DFT results

compound & symmetry & functional & remark & top zone-centre optical mode [cm^-1] \\
\hline
K3Ta2NbO9 & P-3m1 & GGA-PBEsol & without LO-TO splitting & 892 \\
Hf1 Mg1 Zn4 & P6/mmm & PET-OMAD-S (machine-learned potential) & without LO-TO splitting & 268 \\